First-principles data

| compound | symmetry | theory | principal EFG component Vzz at the Hf site [×10²¹ V/m²] | Hf quadrupolar asymmetry parameter ηQ | Hf NQCC (absolute value) [MHz] | highest Hf NQR frequency [MHz] | principal EFG component Vzz at the Nb site [×10²¹ V/m²] | Nb quadrupolar asymmetry parameter ηQ |
|---|---|---|---|---|---|---|---|---|
| HfNbFeSi2 | C2/m | r²SCAN | -8.73 | 0.78 | 711 | 143 | 6.03 | 0.84 |